Simulation summary

Compound	Symmetry	Theory	Remark	Site magnetic moment (max.) [Bohr magnetons]	Saturation magnetic polarisation J_s [T]	Modulus of the electron spin polarization P(E_F) [%]	Magnetic energy difference ΔE = E_other − E_FM (lowest-energy other order) [meV per magnetic atom]
Nb6AlAs	Pm-3	DFT (r2SCAN)	the magnetic order is undecided	0.05	0.05	5	0.0